According to optB88-vdW//rev-vdW-DF2, HCOO on chd-precovered Ru(0001) (1.3 chd/nm²) (1.59 nm² cell, chd: 1,3-cyclohexadiene) (remark: the same calculation in rev-vdW-DF2 missed its lab check on clean surfaces; the search may have missed a lower arrangement of the layer; the clean surface's cell may differ in width) has an E_ads − E_ads(clean surface), positive if weaker of -0.07 eV. At the PBEsol on r²SCAN geometries level, a Pd atom occupying a C lattice site in NbC (niobium carbide) in Fm-3m (remark: not checked against measurements; the ideal crystal is unstable in this method) shows a Pd impurity formation energy, referenced to bulk Pd and diamond of 3.09 eV. According to HSE06, Mo on In's site next to a vacancy of In in bixbyite In2O3 in Ia-3 (charge +1, spin 1/2, on the In site with 6 O at a mean 2.18 Å and the In site with 6 O at a mean 2.19 Å, about C1 symmetry) (remark: this charge is never the stable one) has a total net spin on indium atoms of -0.02 electrons, a total net spin on molybdenum atoms of 0.00 electrons and a total net spin on oxygen atoms of 1.02 electrons. According to ωB97M-V//ωB97X-D3(BJ), the product complex of the gas-phase ligand exchange MoO2(acac)2 + SiH2Cl2 → MoO2(acac)Cl + SiH2ClOC(CH3)(CHC(CH3)(O)) (singlet; acac: acetylacetonate) (remark: not checked against measurements) has a ΔH_298 with respect to the isolated reactants of -35.2 kJ/mol.